Relaxed structures from a DFT study of interstitial Cu at the Zn core of the 30° Shockley partial in ZnSe (F-43m)

They can include metastable forms and reference structures, such as a clean host or a free molecule. Learned potentials proposed many of the starting structures, and made any amorphous part.

The defect in the dipole's cell (CuSe288Zn288, charge -2, net moment 1 μB), relaxed in r2SCAN:
577
Lattice="21.4935 -19.6491 0.9503 20.2659 19.6491 -1.1305 0 0 16.0278" pbc="T T T"
Zn 27.237 10.267 -0.528
Se 27.233 12.697 -0.48
Se 15.69 6.107 -0.385
Se 22.661 6.133 -0.367
Zn 18.002 6.922 -0.355
Zn 24.961 6.969 -0.438
Se 17.99 9.379 -0.376
Se 24.937 9.412 -0.435
Zn 13.332 10.185 -0.437
Zn 20.304 10.206 -0.376
Se 13.36 12.651 -0.42
Zn 22.633 13.496 -0.378
Se 20.318 12.658 -0.342
Zn 15.686 13.462 -0.345
Se 22.671 15.944 -0.302
Zn 18.075 16.757 -0.244
Zn 13.688 0.388 -0.042
Se 16.156 -3.7 0.142
Zn 25.422 -2.875 0.087
Se 30.225 -3.612 0.188
Se 13.916 -6.976 0.335
Zn 30.199 -6.096 0.301
Zn 11.543 -2.869 0.29
Zn 9.291 -6.151 0.548
Se 9.271 -3.733 0.619
Zn 32.592 -2.89 0.604
Se 37.241 -3.73 0.698
Zn 30.737 0.67 0.692
Zn 4.726 -2.849 0.758
Se 39.708 -0.432 0.838
Se 4.815 -0.4 0.864
Zn 37.417 0.399 0.913
Se 32.862 -0.455 0.988
Zn 9.389 0.279 1.05
Zn 2.551 0.43 0.97
Se 37.59 2.854 1.088
Zn 5.123 3.681 1.199
Zn 33.055 3.756 1.21
Se 33.061 6.19 1.284
Se 9.815 2.763 1.363
Se 30.747 3.006 1.42
Zn 7.52 6.907 1.393
Zn 28.403 7.055 1.438
Zn 26.169 3.716 1.527
Se 12.164 6.046 1.527
Se 28.398 9.478 1.47
Zn 26.085 13.513 1.541
Zn 12.17 3.538 1.581
Se 26.127 6.155 1.566
Zn 14.479 6.883 1.605
Zn 21.491 6.941 1.638
Se 14.495 9.356 1.573
Se 21.467 9.392 1.625
Zn 16.813 10.18 1.625
Zn 23.777 10.223 1.58
Se 23.775 12.667 1.616
Se 28.746 -0.388 1.748
Se 16.951 2.846 1.711
Se 23.896 2.865 1.708
Zn 19.25 3.663 1.726
Se 19.185 6.118 1.654
Se 16.843 12.641 1.656
Zn 19.162 13.474 1.667
Se 19.218 15.929 1.748
Zn 21.54 16.775 1.715
Zn 23.978 0.414 1.81
Se 21.715 -0.431 1.884
Zn 17.137 0.394 1.898
Se 14.87 -0.432 1.963
Se 24.257 -16.764 2.121
Se 19.616 -3.694 2.085
Se 26.645 -3.664 2.113
Zn 14.969 -2.876 2.135
Zn 21.918 -2.88 2.062
Zn 28.972 -2.832 2.128
Zn 19.636 -15.955 2.156
Se 19.702 -13.499 2.222
Se 26.663 -13.5 2.225
Zn 22.023 -12.676 2.196
Se 22.044 -10.217 2.212
Zn 24.367 -9.404 2.221
Se 17.379 -6.959 2.23
Se 24.36 -6.942 2.18
Zn 19.683 -6.142 2.174
Zn 26.685 -6.132 2.219
Zn 15.111 -12.665 2.309
Se 29.022 -10.256 2.307
Se 15.1 -10.225 2.338
Zn 17.408 -9.404 2.255
Se 31.359 -6.95 2.329
Zn 12.748 -6.144 2.34
Se 12.7 -3.723 2.288
Zn 31.341 -9.429 2.39
Zn 10.461 -9.395 2.491
Se 10.444 -6.968 2.537
Zn 33.695 -6.171 2.532
Se 33.744 -3.71 2.625
Zn 8.134 -2.825 2.634
Se 5.829 -3.707 2.745
Zn 36.085 -2.898 2.705
Zn 40.869 0.414 2.846
Se 36.25 -0.44 2.903
Zn 6.019 0.372 2.875
Se 8.228 -0.464 2.981
Se 1.392 -0.415 2.962
Zn 33.96 0.413 3.041
Zn 36.467 3.693 3.103
Se 6.265 2.845 3.202
Se 34.158 2.866 3.193
Zn 31.913 7.002 3.307
Zn 8.664 3.511 3.38
Zn 29.616 3.875 3.407
Se 8.672 6.038 3.401
Se 29.569 6.277 3.43
Zn 10.988 6.884 3.508
Se 11.004 9.371 3.458
Zn 27.237 10.263 3.492
Se 27.234 12.692 3.531
Zn 27.316 0.328 3.583
Se 13.43 2.798 3.624
Se 27.315 2.884 3.611
Se 15.687 6.101 3.618
Se 22.662 6.129 3.644
Zn 24.962 6.959 3.584
Se 17.988 9.378 3.631
Se 24.938 9.404 3.575
Zn 13.329 10.179 3.568
Zn 20.302 10.206 3.631
Se 13.36 12.646 3.587
Zn 22.631 13.496 3.63
Se 20.438 2.851 3.74
Zn 15.724 3.636 3.689
Zn 22.731 3.681 3.715
Zn 17.999 6.92 3.651
Se 20.315 12.659 3.665
Zn 15.685 13.462 3.659
Se 22.669 15.945 3.707
Se 25.091 -0.454 3.831
Zn 18.073 16.757 3.76
Se 11.439 -0.516 3.859
Se 18.305 -0.425 3.92
Zn 20.586 0.402 3.894
Zn 13.646 0.323 3.97
Zn 23.103 -15.949 4.127
Se 16.148 -3.695 4.147
Se 23.104 -3.698 4.081
Zn 18.437 -2.873 4.08
Zn 25.423 -2.901 4.095
Se 20.773 -16.779 4.152
Se 23.174 -13.488 4.197
Zn 18.554 -12.68 4.234
Zn 25.507 -12.678 4.222
Se 25.533 -10.211 4.231
Zn 20.878 -9.411 4.216
Se 20.856 -6.958 4.181
Se 27.873 -6.93 4.239
Zn 23.17 -6.151 4.175
Zn 16.207 -6.137 4.235
Se 30.235 -3.607 4.181
Se 16.241 -13.505 4.303
Se 18.564 -10.228 4.254
Zn 27.865 -9.405 4.292
Se 13.911 -6.972 4.338
Zn 30.202 -6.09 4.307
Zn 11.561 -2.85 4.33
Zn 13.939 -9.406 4.35
Se 11.626 -10.212 4.478
Zn 9.287 -6.137 4.56
Se 9.27 -3.726 4.618
Zn 32.591 -2.817 4.625
Se 37.24 -3.73 4.7
Cu 29.121 1.584 4.741
Zn 4.724 -2.851 4.769
Se 39.712 -0.432 4.838
Se 4.81 -0.402 4.886
Zn 37.424 0.4 4.907
Se 32.707 -0.386 4.979
Zn 2.544 0.428 4.98
Se 37.58 2.855 5.101
Zn 5.11 3.685 5.191
Zn 33.131 3.735 5.224
Se 33.055 6.174 5.297
Se 9.896 2.768 5.436
Zn 7.513 6.922 5.37
Se 30.747 3.11 5.453
Se 12.183 6.089 5.533
Zn 28.413 7.024 5.474
Se 28.402 9.455 5.48
Zn 26.091 13.518 5.548
Zn 12.203 3.608 5.579
Se 26.132 6.14 5.578
Zn 14.5 6.902 5.61
Zn 21.49 6.942 5.648
Se 14.501 9.37 5.58
Se 21.468 9.393 5.631
Zn 16.818 10.19 5.632
Zn 23.778 10.225 5.586
Se 23.779 12.671 5.622
Se 28.446 -0.482 5.697
Se 16.947 2.846 5.713
Se 23.899 2.854 5.723
Zn 19.247 3.664 5.731
Zn 26.183 3.695 5.671
Se 19.183 6.118 5.66
Se 16.842 12.649 5.664
Zn 19.161 13.478 5.674
Zn 21.533 16.777 5.723
Zn 10.27 0.278 5.765
Se 19.212 15.932 5.756
Se 21.76 -0.426 5.907
Zn 17.136 0.397 5.913
Zn 24.047 0.408 5.889
Se 14.872 -0.436 5.981
Se 24.248 -16.765 6.127
Se 19.619 -3.692 6.09
Se 26.639 -3.678 6.128
Zn 21.922 -2.877 6.072
Zn 28.996 -2.923 6.143
Zn 19.628 -15.956 6.165
Se 19.701 -13.501 6.23
Se 26.658 -13.496 6.226
Zn 22.022 -12.678 6.205
Se 22.043 -10.22 6.22
Zn 24.366 -9.409 6.231
Se 17.379 -6.96 6.234
Se 24.355 -6.948 6.189
Zn 19.684 -6.141 6.182
Zn 26.679 -6.142 6.232
Zn 14.978 -2.876 6.154
Zn 15.102 -12.668 6.32
Se 15.098 -10.227 6.344
Se 29.02 -10.246 6.305
Zn 17.406 -9.406 6.262
Se 31.357 -6.943 6.338
Se 12.712 -3.739 6.306
Zn 30.778 0.534 6.327
Zn 31.342 -9.425 6.396
Zn 12.75 -6.161 6.356
Zn 10.46 -9.405 6.499
Se 10.444 -6.978 6.54
Zn 33.694 -6.164 6.533
Se 33.75 -3.705 6.621
Zn 8.164 -2.858 6.653
Zn 36.092 -2.896 6.711
Se 5.843 -3.697 6.752
Se 8.213 -0.437 6.907
Se 36.274 -0.443 6.896
Zn 5.983 0.446 6.88
Zn 40.856 0.414 6.855
Se 1.38 -0.414 6.97
Zn 33.961 0.339 7.01
Zn 36.431 3.677 7.118
Se 34.132 2.828 7.233
Se 6.276 2.888 7.198
Zn 31.905 6.999 7.324
Zn 8.672 3.627 7.367
Se 8.666 6.108 7.394
Zn 29.615 3.83 7.542
Se 29.576 6.253 7.467
Zn 11 6.896 7.521
Se 11.008 9.381 7.467
Zn 27.241 10.257 7.498
Se 27.235 12.689 7.537
Se 13.441 2.828 7.629
Se 27.367 2.853 7.64
Se 15.689 6.107 7.627
Se 22.664 6.128 7.649
Zn 24.967 6.962 7.588
Se 17.989 9.38 7.636
Se 24.939 9.406 7.581
Zn 13.331 10.187 7.576
Zn 20.303 10.207 7.638
Se 13.358 12.653 7.594
Zn 22.631 13.497 7.635
Se 20.434 2.851 7.745
Zn 15.745 3.646 7.702
Zn 22.728 3.677 7.723
Zn 18.001 6.923 7.659
Se 20.316 12.659 7.67
Zn 15.683 13.468 7.669
Se 22.669 15.945 7.709
Zn 27.517 0.377 7.83
Zn 18.068 16.76 7.77
Se 11.448 -0.469 7.936
Se 18.316 -0.426 7.926
Se 25.209 -0.422 7.897
Zn 20.596 0.401 7.899
Zn 13.688 0.387 7.972
Zn 23.101 -15.948 8.136
Se 23.113 -3.688 8.087
Zn 18.444 -2.873 8.088
Zn 25.427 -2.868 8.11
Se 20.771 -16.779 8.159
Se 23.176 -13.488 8.205
Zn 18.548 -12.684 8.24
Zn 25.511 -12.681 8.231
Se 25.535 -10.214 8.24
Zn 20.876 -9.409 8.223
Se 20.858 -6.954 8.188
Se 27.877 -6.936 8.248
Zn 16.211 -6.142 8.242
Zn 23.173 -6.142 8.183
Se 16.157 -3.701 8.157
Se 30.237 -3.593 8.215
Se 16.237 -13.515 8.309
Se 18.563 -10.23 8.261
Zn 27.87 -9.414 8.303
Se 13.916 -6.979 8.35
Zn 30.201 -6.079 8.319
Zn 11.543 -2.87 8.305
Zn 13.939 -9.412 8.36
Se 11.626 -10.215 8.486
Zn 9.291 -6.153 8.563
Se 9.271 -3.735 8.634
Zn 32.618 -2.857 8.642
Se 37.235 -3.724 8.715
Zn 30.763 0.632 8.654
Zn 4.724 -2.849 8.771
Se 4.811 -0.4 8.876
Se 39.701 -0.429 8.851
Zn 37.405 0.396 8.926
Zn 2.546 0.43 8.979
Se 32.933 -0.464 9.091
Zn 9.39 0.279 9.064
Se 37.577 2.853 9.107
Zn 5.122 3.681 9.211
Zn 33.037 3.744 9.252
Se 33.065 6.184 9.305
Se 9.815 2.762 9.376
Zn 7.519 6.907 9.407
Se 30.757 2.974 9.489
Se 12.164 6.045 9.54
Zn 28.416 7.028 9.485
Se 28.403 9.458 9.491
Zn 12.17 3.538 9.594
Zn 26.19 3.694 9.627
Se 26.132 6.145 9.582
Zn 14.479 6.882 9.618
Se 14.495 9.355 9.585
Se 21.466 9.391 9.637
Zn 16.813 10.181 9.638
Zn 23.776 10.222 9.592
Se 23.774 12.667 9.628
Zn 26.083 13.513 9.553
Se 16.951 2.846 9.723
Se 23.9 2.856 9.725
Zn 19.25 3.663 9.739
Se 19.185 6.118 9.666
Zn 21.492 6.941 9.652
Se 16.843 12.641 9.667
Zn 19.161 13.475 9.68
Zn 21.539 16.776 9.728
Se 28.771 -0.368 9.827
Se 19.217 15.929 9.759
Se 21.76 -0.424 9.915
Zn 17.137 0.394 9.912
Zn 24.046 0.405 9.882
Se 14.871 -0.433 9.976
Se 24.255 -16.764 10.132
Se 19.623 -3.69 10.1
Se 26.646 -3.665 10.127
Zn 14.969 -2.877 10.149
Zn 21.926 -2.874 10.078
Zn 28.963 -2.793 10.148
Zn 19.624 -15.956 10.169
Se 19.7 -13.5 10.235
Se 26.662 -13.5 10.238
Zn 22.02 -12.676 10.21
Se 22.044 -10.217 10.225
Zn 24.366 -9.402 10.236
Se 17.381 -6.958 10.244
Se 24.36 -6.942 10.194
Zn 19.686 -6.139 10.189
Zn 26.684 -6.127 10.233
Zn 15.109 -12.667 10.325
Se 29.021 -10.256 10.321
Zn 17.408 -9.403 10.27
Se 31.356 -6.946 10.346
Se 12.7 -3.725 10.302
Se 15.102 -10.226 10.353
Zn 31.339 -9.425 10.404
Zn 12.747 -6.147 10.355
Zn 10.46 -9.402 10.505
Se 10.444 -6.974 10.55
Zn 33.695 -6.177 10.552
Zn 8.133 -2.825 10.647
Se 33.748 -3.723 10.659
Zn 36.082 -2.895 10.729
Se 5.827 -3.707 10.757
Se 36.284 -0.44 10.945
Zn 6.017 0.372 10.886
Zn 40.87 0.414 10.855
Se 8.225 -0.464 10.993
Se 1.393 -0.415 10.974
Zn 34.003 0.432 11.089
Zn 36.455 3.694 11.127
Se 6.264 2.845 11.214
Se 34.151 2.882 11.248
Zn 31.901 6.993 11.321
Zn 8.663 3.51 11.394
Se 8.672 6.037 11.414
Zn 29.595 3.771 11.466
Se 29.582 6.213 11.464
Zn 10.987 6.882 11.521
Se 11.004 9.369 11.47
Zn 27.237 10.264 11.501
Se 27.233 12.693 11.542
Se 13.428 2.798 11.637
Se 27.336 2.883 11.638
Se 15.686 6.101 11.63
Zn 24.965 6.959 11.589
Se 17.988 9.378 11.643
Se 24.937 9.406 11.587
Zn 13.33 10.172 11.583
Zn 20.301 10.206 11.643
Se 13.365 12.636 11.603
Zn 22.631 13.497 11.642
Zn 15.723 3.636 11.701
Zn 22.732 3.679 11.721
Se 22.662 6.13 11.655
Zn 17.998 6.92 11.662
Se 20.315 12.659 11.677
Zn 15.688 13.457 11.674
Se 22.669 15.945 11.719
Zn 27.525 0.439 11.751
Se 20.436 2.852 11.753
Zn 18.079 16.754 11.776
Se 11.436 -0.517 11.871
Se 18.308 -0.424 11.931
Se 25.235 -0.417 11.883
Zn 20.59 0.402 11.902
Zn 13.643 0.323 11.981
Zn 23.102 -15.949 12.138
Se 23.118 -3.683 12.094
Zn 18.439 -2.872 12.092
Zn 25.434 -2.866 12.104
Se 20.773 -16.778 12.162
Se 23.174 -13.488 12.209
Zn 18.556 -12.677 12.248
Zn 25.506 -12.678 12.235
Se 25.533 -10.212 12.244
Zn 20.881 -9.405 12.23
Se 20.862 -6.951 12.195
Zn 16.207 -6.137 12.248
Zn 23.177 -6.138 12.188
Se 16.149 -3.695 12.16
Se 30.213 -3.603 12.209
Se 16.246 -13.503 12.318
Se 18.568 -10.225 12.268
Zn 27.864 -9.405 12.305
Se 27.872 -6.932 12.252
Zn 30.197 -6.082 12.323
Zn 11.56 -2.85 12.343
Zn 13.936 -9.409 12.364
Se 13.912 -6.973 12.352
Se 11.624 -10.218 12.492
Zn 9.286 -6.137 12.572
Se 9.269 -3.726 12.631
Zn 32.561 -2.841 12.643
Se 37.248 -3.735 12.716
Zn 4.723 -2.85 12.781
Se 4.811 -0.401 12.899
Se 39.736 -0.436 12.859
Zn 37.458 0.404 12.929
Se 32.72 -0.394 13.029
Zn 2.545 0.428 12.992
Se 37.594 2.858 13.115
Zn 5.11 3.685 13.203
Zn 33.048 3.752 13.27
Se 33.06 6.19 13.314
Se 9.896 2.767 13.449
Zn 7.513 6.921 13.383
Se 30.736 3.017 13.476
Se 12.183 6.088 13.546
Zn 28.413 7.027 13.461
Se 28.401 9.458 13.489
Zn 12.203 3.607 13.593
Zn 26.184 3.7 13.638
Se 26.129 6.149 13.589
Zn 14.5 6.899 13.624
Se 14.503 9.366 13.596
Se 21.467 9.395 13.644
Zn 16.82 10.186 13.646
Zn 23.777 10.228 13.596
Se 23.779 12.673 13.635
Zn 26.089 13.521 13.558
Se 16.944 2.848 13.726
Se 23.898 2.859 13.732
Zn 19.244 3.666 13.74
Se 19.182 6.12 13.673
Zn 21.489 6.944 13.656
Se 16.846 12.644 13.678
Zn 19.164 13.475 13.689
Zn 21.538 16.776 13.737
Se 28.618 -0.435 13.804
Zn 10.27 0.278 13.779
Se 19.218 15.929 13.771
Se 21.765 -0.422 13.913
Zn 17.129 0.398 13.918
Zn 24.054 0.409 13.86
Se 14.867 -0.436 13.991
Se 24.249 -16.764 14.139
Se 19.622 -3.689 14.103
Se 26.629 -3.681 14.138
Zn 21.925 -2.872 14.08
Zn 30.754 0.662 14.089
Zn 19.639 -15.953 14.178
Se 19.705 -13.498 14.244
Se 26.659 -13.496 14.239
Zn 22.025 -12.676 14.218
Se 22.044 -10.218 14.233
Zn 24.366 -9.407 14.244
Se 17.381 -6.957 14.248
Se 24.354 -6.948 14.202
Zn 19.686 -6.138 14.194
Zn 26.677 -6.142 14.242
Zn 14.977 -2.876 14.166
Zn 28.957 -2.863 14.16
Zn 15.107 -12.664 14.331
Se 29.02 -10.247 14.319
Zn 17.408 -9.403 14.275
Se 31.359 -6.948 14.348
Se 12.711 -3.738 14.319
Se 15.1 -10.223 14.358
Zn 31.343 -9.429 14.408
Zn 12.75 -6.16 14.368
Zn 10.458 -9.403 14.507
Zn 33.696 -6.174 14.545
Se 10.443 -6.975 14.552
Se 33.753 -3.713 14.628
Zn 8.164 -2.858 14.666
Zn 36.098 -2.907 14.723
Se 5.842 -3.694 14.765
Se 36.294 -0.451 14.912
Se 8.213 -0.437 14.921
Zn 5.983 0.447 14.894
Zn 40.871 0.415 14.875
Se 1.391 -0.415 14.988
Zn 34.012 0.368 15
Zn 36.453 3.688 15.127
Se 34.155 2.842 15.237
Se 6.276 2.888 15.212
Zn 31.906 7.013 15.327
Zn 8.672 3.627 15.381
Se 8.666 6.107 15.409
Zn 29.605 3.855 15.474
Se 29.574 6.268 15.465
Zn 11 6.894 15.535
Se 11.009 9.379 15.48
Se 13.441 2.828 15.644
Se 27.364 2.862 15.624
Zn 15.745 3.646 15.716
Zn 22.722 3.684 15.722
Zn 27.468 0.391 15.794
Se 20.43 2.854 15.756
Se 11.447 -0.468 15.95
Se 18.302 -0.426 15.931
Se 25.189 -0.426 15.892
Zn 20.577 0.404 15.889
Se 23.108 -3.688 16.101
Zn 18.443 -2.873 16.098
Se 20.779 -16.778 16.173
Zn 23.108 -15.948 16.15
Se 23.178 -13.488 16.219
Zn 25.513 -12.682 16.245
Zn 20.878 -9.407 16.237
Se 20.858 -6.954 16.202
Zn 23.173 -6.143 16.196
Se 16.242 -13.508 16.322
Zn 18.554 -12.68 16.254
Se 18.565 -10.227 16.274
Se 25.535 -10.215 16.253
Zn 27.869 -9.417 16.317
Se 27.873 -6.939 16.26
Zn 16.211 -6.141 16.254
Zn 13.94 -9.408 16.372
Se 11.624 -10.204 16.499
